First-principles data

DFT (r2SCAN) run on Cu1 Li1 O1 (I4₁/acd) finished: average LO phonon energy = 66 meV, clamped-ion dielectric constant ε∞ for polaron modeling = 5.27, static relative permittivity εs entering the polaron model = 8.0